* gas-phase ion-pair formation e⁻ + AlH(SMe) → Al(SMe)⁺ + H⁻ + e⁻: CCSD(T)//ωB97X-D3(BJ) (remark: not checked against measurements) thermochemical threshold energy at 0 K 9.36 eV
* the reaction Ru(C6H6)(chd)(g) + SiH3CH3(g) → RuSi(s) + 13/6 C6H6(g) + 7/2 H2(g), chd: 1,3-cyclohexadiene: CCSD(T) with measured sublimation enthalpies and rev-vdW-DF2's formation energy of the solid reaction enthalpy at 298 K -1.56 eV
* clean Cu(111) surface, reaction Hf(MeCp)2Me(OMe) → Hf(MeCp)2(OMe)* + Me* (Hf(MeCp)2Me(OMe) = methoxo(methyl)bis(methylcyclopentadienyl)hafnium) at a full inhibitor layer of butanethiol (bound by BuSH → C4H9S* + ½ H2; 6.1 per nm²), 1.48 nm² supercell, gas pressure 10 Pa: transition-state theory on r²SCAN+rVV10 (remark: not checked against measurements; a surface atom is drawn up, over an unknown barrier; from a constrained structure, not a true saddle; with estimated vibrations) log10 of the prefactor of the reaction from the adsorbed state in s⁻¹ (250 °C) 11.6, log10 of the rate constant of the reaction from the adsorbed state in s⁻¹ (250 °C) -19.6
* NH₂/NH-terminated amorphous Si₃N₄ (4.3 NH₂/nm², 4.3 NH/nm²), reaction Mo(CO)6 → MoC6O6(NH2)* (in which the surface's Si-N bond parts, with what it took from the surface in brackets) at a full inhibitor layer of 1,2,4-triazole (bound by triazole + NH2* → C2H2N3* + NH3; 3.4 per nm²), 1.16 nm² supercell, gas pressure 10 Pa: transition-state theory on ωB97M-V//r²SCAN+rVV10 (remark: not checked against measurements; its edge-sharing tetrahedra may be unusually reactive; one patch of a glass that a learned potential made; the slab has a lower form; with estimated vibrations) log10 of the rate constant of the reaction from the adsorbed state in s⁻¹ (250 °C) -8.5
* C (Fd-3m), F on C's site, charge +2, spin 1/2, about C3v symmetry, nucleus: C with 4 C at 1.53 to 1.57 Å, 2.31 Å from the atom with the most spin, mean of 3 alike: DFT-HSE06 isotropic ¹³C hyperfine coupling a 13.2 MHz, axial ¹³C hyperfine coupling b (A∥ = a + 2b) 1.56 MHz, net spin on the atom (in its Voronoi cell) 0.012 electrons, net s spin on the atom (in its PAW sphere) 0.002 electrons, net p spin on the atom (in its PAW sphere) 0.006 electrons
* YAG (Al₅Y₃O₁₂) (Ia3̄d, No. 230), interstitial Si atom: r²SCAN with HSE06 band edges (remark: a lower state may be missing; an unsure finite-size correction) zero phonon line (hole capture at charge +2) 3.39 eV, relaxation energy (hole capture at charge +2) 1.46 eV, mean phonon energy (hole capture at charge +2) 77 meV, lower bound on the Huang Rhys factor (hole capture at charge +2) 19.0, classical barrier to nonradiative capture (hole capture at charge +2) 0.64 eV, emission width at 300 K (hole capture at charge +2) 0.83 eV
* MeOH adsorbed on bare α-Al2O3(0001), adsorbed as the whole molecule, 0.73 per square nanometre: RPBE-D3//r²SCAN+rVV10 adsorption energy (negative if bound) -1.37 eV
* SiBrI₃* → SiBrI₂* + I* on the Si-terminated (101̄1) surface of hexagonal MoSi₂: harmonic transition-state theory on r²SCAN+rVV10//rev-vdW-DF2 (remark: the same calculation in rev-vdW-DF2 missed its lab check on barriers; the surface itself rearranges) log10 of the backward rate constant in s⁻¹ (300 °C, per site at unit coverages) -6.7
* H-passivated Si(100)-2×1 with each dimer atom bonded to one H, reaction Si-H* + SiH3Me → Si-SiH2Me* + H2 (SiH3Me = methylsilane), 1.18 nm² supercell, gas pressure 10 Pa: transition-state theory on HSE06-D3(BJ)//r²SCAN+rVV10 (remark: r2SCAN+rVV10 missed its lab check on sticking probabilities; with estimated vibrations) log10 of the rate constant of the reaction from the adsorbed state in s⁻¹ (250 °C) -9.3
* gas-phase dissociative ionization e⁻ + Te(iPr) → Te + iPr⁺ + 2 e⁻: CCSD(T)//ωB97X-D3(BJ) (remark: not checked against measurements; a structure keeps a stray imaginary mode) thermochemical threshold energy at 0 K 9.46 eV
* amorphous InGaZnO4, O atom (bonded to 3 In; 2.67 Å from the defect) at an O vacancy holding one H (charge -1; as H on metal; the missing O was bonded to 3 In and 1 Ga; nearest metals In at 2.1 Å, In at 2.3 Å, Ga at 2.4 Å, In at 2.6 Å and Ga at 3.7 Å): LAK on r²SCAN geometries (remark: such values missed their lab check; a learned potential made the glass; metals trap two of the electrons, and in HSE06 such forms are almost never as stable as charge +1) quadrupole coupling C_Q of ¹⁷O 5.63 MHz
* gaseous P(O)H2⁺, singlet, cation of: dihydridooxophosphorus: ωB97X-D3(BJ) Hirshfeld charge on the P atom 0.85 e, Hirshfeld charge on the O atom -0.13 e, Hirshfeld charge on each H atom 0.14 e
* t-Hf₀.₅Zr₀.₅O₂:Ba (P42/nmc) with 3.12% Ba on the cation sublattice and 1.56% charge-compensating V_O on the O sublattice, zero pressure, one Zr₁₆Hf₁₅BaO₆₃ SQS: DFT (LDA) (remark: not checked against measurements; the tetragonal cell is distorted, and is tetragonal only on average) mean optical permittivity 5.36
* gas-phase reaction SiCl3(OiPr) → SiHCl3 + Me2CO: PBE0-D3(BJ) magnitude of the transition state's imaginary frequency 463 cm-1, C-H distance in the transition state (breaking bond) 1.687 Å, Si-O distance in the transition state (breaking bond) 1.907 Å, Si-H distance in the transition state (forming bond) 1.554 Å
* gas-phase reaction Ni(CO)3(OH2) → Ni(CO)2(OH2) + CO: PBE0-D3(BJ) (remark: this method missed its lab check) bond dissociation enthalpy at 298 K 110.5 kJ/mol, reaction entropy at 298 K and 1 bar 140 J/(mol K)
* gaseous Zr(NMe2)2(OH)2, name: bis(dimethylamido)dihydroxozirconium: ωB97M-V//ωB97X-D3(BJ) change in the cation's energy on relaxing from the neutral's geometry -0.73 eV
* S substituting for Cu at the (211) twin boundary in θ-CuAl2, 1.36 solutes per nm² of boundary: PBEsol + Landauer transport (remark: the same calculation in r2SCAN missed its lab check on pure metals' clean boundaries; may include another fault beside the boundary; may not be converged) specific resistance added to the clean boundary's 0.167 fΩ m², specific resistance 1.03 fΩ m², mean electron reflection probability 50.5 %, Landauer conductance per area 0.4886 ×10¹⁵ S/m²
* amorphous 4:1:1 indium-gallium-zinc oxide, In atom (bonded to 5 O at 2.09 to 2.24 Å), quenched sample no. 4, free of defects: HSE06 on r²SCAN geometries (remark: such values missed their lab check, which had only other elements; a learned potential made the glass) quadrupole coupling C_Q of ¹¹⁵In 192 MHz
* diamond-cubic Ge, Hᵢ diffusion, path: the lowest for long-range travel, charge +1: DFT-PBEsol (remark: the same calculation in r2SCAN missed its lab check) migration volume (positive if pressure raises the barrier) -5.4 Å³, slope of the migration barrier with tensile biaxial strain in the (001) plane (minimum over orientations) 13 meV/%, slope of the migration barrier with tensile biaxial strain in the (001) plane (maximum over orientations) 34 meV/%, slope of the migration barrier with tensile strain under uniaxial stress along [110] (minimum over orientations) 0 meV/%, slope of the migration barrier with tensile strain under uniaxial stress along [110] (maximum over orientations) 16 meV/%
* gaseous MnS⁻, septet, anion of: manganese monosulfide: ωB97X-D3(BJ) (remark: a ground state's spin is unsure) zero-point energy 0.028 eV, harmonic wavenumber 456 cm-1
* Br-covered Ag(100) at a coverage of 3.0 Br atoms/nm², starting from the clean surface, 1.33 nm² surface cell: rev-vdW-DF2//r²SCAN+rVV10 (remark: r2SCAN+rVV10 missed its lab check on level shifts) work function 5.17 eV, change in work function from the unmodified surface 0.64 eV
* gas-phase reaction Te(OEt)2 + NH3 → Te(NH2)(OEt) + EtOH: transition-state theory on ωB97M-V//PBE0-D3(BJ) (remark: not checked against measurements; the barrier from the reactants' complex may be much higher) log10 of the rate per molecule in s⁻¹ under 100 Pa of the co-reactant (200 °C) -6.3, log10 of the rate per molecule in s⁻¹ under 100 Pa of the co-reactant (300 °C) -4.7, log10 of the rate per molecule in s⁻¹ under 100 Pa of the co-reactant (400 °C) -3.6
* Sn replacing Al at the 180° (101̄0) DW in wurtzite-phase AlN, IDB* boundary (zigzag), defect carrying charge +1, sheet density of one defect per 93 Å², wall translated with a flat profile: HSE06 on r²SCAN+rVV10 geometries (remark: not checked against measurements; uncorrected for its images' field, which can attract the wall) barrier for the wall to step through the defect (easier direction) 2.954 eV, barrier for the wall to step through the defect (harder direction) 3.042 eV, highest overall climb for the wall to pass the defect (easier direction) 3.173 eV, highest overall climb for the wall to pass the defect (harder direction) 3.187 eV
* TaAl₃(112) surface (I4/mmm, No. 139), axes: 3.8 × 3.8 × 8.6 Å: r²SCAN+rVV10//rev-vdW-DF2 (remark: not checked against measurements) work function 4.43 eV [experiment: TaAl3 (phase not stated): work function = 3 eV (1500 K, approximate)]
* WAl₅ (P6₃22, No. 182), W interstitial: RPBE (remark: the same calculation in r2SCAN missed its lab check on diffusion in compounds; its lowest form is W on Al's site plus Al interstitial; a lower path may exist; may depend on the cell's size) migration barrier (in the basal plane) 1.09 eV, activation energy of diffusion, formation plus migration (in the basal plane, stoichiometric crystal at 300 °C) 6.79 eV, saddle-point energy relative to the unreconstructed defect (in the basal plane) 0.33 eV, migration barrier (along c) 1.09 eV, activation energy of diffusion, formation plus migration (along c, stoichiometric crystal at 300 °C) 6.79 eV, migration barrier counted from the lowest metastable state on its path (along c) 0.77 eV
* reaction of TiCl₄ with H₂O₂ to form Ti(OOH)Cl₃ and HCl in the gas phase: CCSD(T)//ωB97X-D3(BJ) (remark: the same calculation in ωB97M-V missed its lab check on activation energies; its basis overbinds saddles with such heavy atoms, so the barrier is probably too low) activation enthalpy at 298 K (from separated reactants, singlet path) 25.5 kJ/mol
* a Ge dangling bond (backed by three Si) near the interface of SiO2 on relaxed Si0.75Ge0.25(001), 0.5 Å into the Si0.75Ge0.25 from interface 2, total charge 0, reaction: Ge• + H2 → Ge-H + H: DFT-r2SCAN (remark: one path at one site in one model; the released atom ends up bonded, not free; the same calculation in HSE06 missed its lab check) energy of the transition state relative to the neutral dangling bond alone and H2 in the gas 0.96 eV, energy of the final state relative to the neutral dangling bond alone and H2 in the gas 0.08 eV, reaction energy from separated reactants to separated products 1.35 eV
* C₂H₄(ads) → 2 CH₂(ads) on TaSi₂(101̄2) with Si termination: harmonic transition-state theory on r²SCAN+rVV10//rev-vdW-DF2 (remark: the same calculation in rev-vdW-DF2 missed its lab check on barriers; the surface itself rearranges) log10 of the forward rate constant in s⁻¹ (200 °C) 3.0, log10 of the forward rate constant in s⁻¹ (300 °C) 4.8, log10 of the forward rate constant in s⁻¹ (400 °C) 6.2, log10 of the backward rate constant in s⁻¹ (300 °C, per site at unit coverages) 1.9, log10 of the reaction probability per collision from the gas (300 °C) -1.5
* amorphous In2O3, In atom (bonded to 5 O at 2.10 to 2.20 Å), defect-free, quenched sample 1: DFT-r2SCAN (remark: such values missed their lab check, which had only other elements; a learned potential made the glass) quadrupole coupling C_Q of ¹¹⁵In 170 MHz, field-gradient asymmetry η 0.34
* 4H-SiC, P incorporated on the Si sublattice paired with the Si vacancy, 4H polytype, charge -2, spin 1/2, on the hexagonal site of Si and the quasi-cubic site of Si, about C1 symmetry, nucleus: P with 4 C at 1.70 to 1.85 Å, part of the defect, 3.73 Å from the atom with the most spin: DD-PBE0 on HSE06 geometries (remark: the isotropic part lacks core polarization) isotropic ³¹P hyperfine coupling a -3.69 MHz, axial ³¹P hyperfine coupling b (A∥ = a + 2b) 0.46 MHz
* AlN(10-10), with one NH2 on each top Al and one H on each top N, band of the N-H stretch of hydrogen-bonded NH2 bonded to Al (one mode per cell) at the reacting site after the step N-H* + HfCl4 → N-HfCl3* + HCl, 0.9 nm² cell: r²SCAN+rVV10 (remark: noisy force constants; the product may have lower forms; rough for a hydrogen-bonded group) anharmonic wavenumber (Morse estimate) 3178 cm-1
* hydroxylated monoclinic HfO₂(1̄11) surface (2.3 terminal OH/nm², 2.3 bridging OH/nm²), C atom (in C8H13HfO; bonded to 3 C and Hf) of the adsorbed product of the step O-H* + Hf(MeCp)2Me(OMe) → O-Hf(MeCp)Me(OMe)* + MeCpH, adsorbate coverage of 0.76 per nm²: HSE06 ΔSCF on r²SCAN+rVV10 geometries (remark: not checked against measurements; the product may have lower forms) core-level C 1s binding-energy shift (relative to C bonded to 3 C and Hf in gaseous Hf(MeCp)2Me(OMe)) -0.15 eV